First-principles data

wurtzite GaN [P63mc], Mn on Ga's site next to interstitial N, charge -1, Cs symmetry, local vibrational mode: the highest of 3, mainly a stretch of N-N by PBEsol at r²SCAN's lattice => harmonic vibrational frequency 1100 cm^-1
gaseous SnF4(OH2), name: aquatetrafluorotin by CCSD(T)//ωB97X-D3(BJ) (remark: not checked against measurements; DFT may falsely share the charge between the ion's pieces) => IP_ad (cation is a complex of weakly interacting fragments) 12.07 eV
sublimation Zn4(C5H9O2)4(Et)4(s) → Zn4(C5H9O2)4(Et)4(g) (C5H9O2 has SMILES [O-]CC1CCCO1), molecular crystal, space group I41/a, 2 formula units per primitive cell by rev-vdW-DF2 (remark: this method missed its lab check on differences between like compounds; this functional's sublimation energies depend on the pseudopotentials) => static-lattice sublimation energy 191.7 kJ/mol, enthalpy of sublimation at 298 K 190.5 kJ/mol, cohesive energy of the crystal relative to unrelaxed molecules 198.1 kJ/mol, molecular relaxation energy (gas-phase minimum minus isolated molecule at its crystal geometry) -6.3 kJ/mol
clean W(110), C atom (bonded to 3 H and C) of intact adsorbed butanal, coverage 0.88 per nm² by RPBE ΔSCF on r²SCAN+rVV10 geometries (remark: its lab check passed, but had no case like this; the hole is probably overscreened in this small cell) => C 1s binding energy (referenced to the Fermi level, calibrated to one measured line) 285.13 eV
Rh(hfac)(CO)2 adsorbed on Rh(111) precovered with 23.5 B per nm², 1.57 nm² cell, hfac: hexafluoroacetylacetonate by rev-vdW-DF2 (remark: the surface itself rearranges; the layer has a lower arrangement that the search missed; the search may have missed a lower arrangement of the layer) => q_Bader(ads) -2.26 e, work function change upon adsorption, ΔΦ 0.32 eV, highest-frequency harmonic mode of the adsorbate 2968 cm^-1
reaction Ta(cyclo[CCHCHCHCH])(Cp)* → Ta(Cp)* + cyclo[CCHCHCHCH]* on Si-terminated TaSi2(10-12) by harmonic transition-state theory on r²SCAN+rVV10//rev-vdW-DF2 (remark: the same calculation in rev-vdW-DF2 missed its lab check on barriers; an adsorbate's ring lies on the surface, and has nearly left its metal) => log10(k_f/s⁻¹) at 200 °C 2.4, log10(k_f/s⁻¹) at 300 °C 4.3, log10(k_f/s⁻¹) at 400 °C 5.7
one H2 molecule on free-standing graphene with a trivacancy by rev-vdW-DF2 on r²SCAN+rVV10 geometries (remark: r2SCAN+rVV10 missed its lab check on the few such cases measured; bonds of the sheet break open; one such state, which may not be the lowest) => energy of the dissociatively chemisorbed state relative to the isolated molecule and sheet -2.85 eV
gaseous PMe, name: methylphosphorus by binary-encounter-Bethe (BEB) theory on G0W0 levels//ωB97X-D3(BJ) (remark: not checked against measurements) => k_iz (Maxwellian, T_e = 2 eV) 3.4e-16 m³/s, k_iz (Maxwellian, T_e = 3 eV) 2.3e-15 m³/s, k_iz (Maxwellian, T_e = 5 eV) 1.3e-14 m³/s, k_iz (Maxwellian, T_e = 10 eV) 5.9e-14 m³/s
reaction Ni(CH2CHCH2)(Cp)* → Ni(cyclo[CCHCHCHCH])(CH2CHCH2)* + H* on Ni/Si-terminated NiSi(111) precovered with 3.5 CH3 per nm², 1.16 nm² cell by rev-vdW-DF2 (remark: the barrier may be far too high, as the path may not begin at the reactant's lowest pose; the layer rearranges into a higher form than its reference, and a lower one may exist) => C–H distance in the transition state, breaking bond 1.58 Å, absolute value of the transition-state imaginary frequency, frozen slab 773 cm^-1, net QTAIM charge on the adsorbate in the transition state -1.39 e, zero-point vibrational energy correction to the forward reaction barrier -0.20 eV
indium zinc oxide (amorphous, 1 In per 2 Zn), O atom (neighbours Zn at 1.93 Å (which has 4 O), In at 2.06 Å (5 O), In at 2.14 Å (6 O); 3.21 Å from the defect) at an O vacancy holding one H (charge +1; as H on metal; the missing O was bonded to 3 Zn; nearest metals Zn at 1.7 Å, Zn at 1.8 Å, Zn at 2.7 Å, Zn at 2.9 Å and Zn at 3.2 Å) by r2SCAN meta-GGA (remark: not checked against measurements; a learned potential made the glass; without the cell's charged background, about 0.2 eV higher per unit of positive charge; with the core hole its sign may differ) => initial-state ΔBE(O 1s) vs. the O mean in the defect-free film -0.92 eV, initial-state O 1s core-level shift (CLS) from the same atom's binding energy in the pristine structure -0.50 eV
hydroxylated m-HfO2(-111) (2.3 terminal OH and 2.3 μ-OH per nm²), band of the bend of OH bonded to Hf (one mode per cell) at the reacting site before the step O-H* + Si2Cl6 → O-Si(SiCl3)Cl2* + HCl (SiCl3 = trichlorosilyl), 1.3 nm² cell by GGA-PBEsol (remark: such values missed their lab check in r2SCAN+rVV10) => harmonic frequency 689 cm^-1
single Co adatom on Ru(0001) with 0.25 ML Ag substituted into the top layer by GGA-PBEsol (remark: the same calculation in r2SCAN+rVV10 missed its lab check on metal adatoms; the added element's arrangement is assumed) => adatom binding energy relative to the free atom (negative = bound) -5.008 eV
gallium arsenide, Ga-on-As antisite neighboring Te incorporated on the As sublattice, charge 0, spin 1/2, about Cs symmetry, nucleus: Ga with 3 As at 2.45 to 2.47 Å and 1 Ga at 2.56 Å, 2.56 Å from the atom with the most spin by PBEsol on HSE06 geometries (remark: the isotropic part lacks core polarization) => A_iso(⁶⁹Ga) 371 MHz, ⁶⁹Ga anisotropic hyperfine parameter b (A∥ = a + 2b) 50.3 MHz
oxygen interstitial near the interface between monoclinic HfO2(001) and amorphous SiO2, 6.3 Å into the monoclinic HfO2 from interface 1, bonded to 3 Hf + 1 O at charge +2, bonded to 3 Hf at charge -2, Fermi level at the VBM of monoclinic HfO2, against O2 molecules by HSE06 hybrid DFT (remark: one site in one model; not checked against measurements) => formation energy for a defect charge of +2 -1.10 eV, formation energy for a defect charge of +1 0.66 eV, formation energy for a defect charge of 0 1.80 eV, formation energy for a defect charge of -1 4.40 eV
tetragonal (P42/nmc) Hf0.5Zr0.5O2 with Ba on 3.12% of the cation sites and compensating vacancies on 1.56% of the O sites, clamped to the polar phase's (111) plane at 0% biaxial strain, in its own lowest orientation, one quasi-random Zr16Hf15BaO63 cell by r²SCAN+rVV10 (remark: this method missed its lab check; the tetragonal cell is distorted, and is tetragonal only on average) => total energy difference with respect to the Pca2_1 ferroelectric film 42.1 meV per formula unit
reactant complex of the gas-phase oxidative addition Ru(tmm)(CO)2 + Cl2 → Ru(tmm)Cl2(CO)2, singlet; tmm: trimethylenemethane by r²SCAN-D4//ωB97X-D3(BJ) (remark: not checked against measurements) => H − H(separated reactants) at 298 K -84.7 kJ/mol
Mo [Im-3m], H-P pair (interstitial H and P on Mo's site), 108-site supercell, 2.08 Å apart, sharing no host neighbours, H beside 3 Mo by r2SCAN meta-GGA => distance of the phosphorus atom from its nominal lattice position 0.38 Å
gaseous TiCl(NH3), name: amminechlorotitanium by binary-encounter-Bethe (BEB) theory on G0W0 levels//ωB97X-D3(BJ) (remark: not checked against measurements; a ground state's spin is unsure) => total electron ionization cross section at 8 eV 0.766 Å², total electron ionization cross section at 10 eV 1.48 Å², total electron ionization cross section at 12 eV 2.87 Å², total electron ionization cross section at 15 eV 4.83 Å², total electron ionization cross section at 20 eV 7.36 Å², total electron ionization cross section at 30 eV 10.6 Å²
β-Si3N4 (0001) surface without adsorbates, Co atom (bonded to 7 C, and to Si of the surface) of intact adsorbed CoCp(CO)2, coverage 0.67 per nm² by r²SCAN ΔSCF on r²SCAN+rVV10 geometries (remark: its lab check passed, but had no case like this; the surface is metastable, as it has a lower form; its calibration, in a metal, may not carry over; less sure for a transition metal in a compound) => binding energy E_b of the cobalt 2p3/2 level with respect to the vacuum level of the surface without adsorbates (calibrated to one measured line) 785.96 eV
single Co adatom on bare rutile TiO2(110) by transition-state theory on HSE06//r²SCAN+rVV10 with r²SCAN+rVV10's prefactor (remark: the same calculation in r2SCAN+rVV10 missed its lab check on barriers; the adatom is metastable, as it's lower once it enters or rearranges the surface; the program warned about an electronic state; may depend on the cell and k-mesh; assumes that the spin changes freely along the path; depends on the slab's thickness) => adatom hop rate per path along the easy diffusion direction at 25 °C 470 s⁻¹, adatom hop rate per path along the easy diffusion direction at 100 °C 47000 s⁻¹, adatom hop rate per path along the easy diffusion direction at 250 °C 8.9e+06 s⁻¹, adatom hop rate per path along the easy diffusion direction at 400 °C 1.6e+08 s⁻¹
AlN with dual cation substitution by Ca (8.33%) and Zr (8.33%) in the layered-hexagonal (h-BN-type) phase, layers held planar, clamped to the wurtzite phase's (0001) plane at +1% biaxial strain, one quasi-random Al40Ca4Zr4N48 cell by r2SCAN meta-GGA (remark: not checked against measurements) => energy relative to the wz film 303.9 meV per formula unit
amorphous SiO2 slab bearing 4.1 OH per square nanometer of surface, band of the antisymmetric C-H stretch of CH2 bonded to C and N (one mode per cell) at the reacting site after the step O-H* + (O)2Hf(NEtMe)2* → (O)3Hf(NEtMe)* + HNEtMe (earlier: Hf(NEtMe)4 binds at O-H and loses NEtMe as HNEtMe, then the grafted group loses NEtMe as HNEtMe to another O-H), 1.5 nm² cell by GGA-PBEsol (remark: not checked against measurements; one small patch, and a learned potential made the glass; the product may have lower forms; rough, from few k-points) => total in-plane IR intensity per cell (both components added) 16 km/mol
H-covered In0.5Ga0.5P(001)-2×2, band of the bend of PH bonded to Ga, In and P (the higher in wavenumber of 2 such; one mode per cell) at the reacting site before the step Zn(CH3)2(g) + H* → ZnCH3* + CH4(g) (at a surface P atom; with one H on each dimer), 1.3 nm² cell by GGA-PBEsol (remark: not checked against measurements) => out-of-plane IR intensity per cell 0.1 km/mol
corundum (alumina), Co incorporated on the Al sublattice, charge -1, spin 3/2, about C3 symmetry, nucleus: Al with 6 O at 1.86 to 1.98 Å, 3.44 Å from the atom with the most spin, mean of 3 alike by PBEsol on HSE06 geometries => e²qQ/h of ²⁷Al -4.26 MHz, atomic spin population (Voronoi partitioning) 0.002 electrons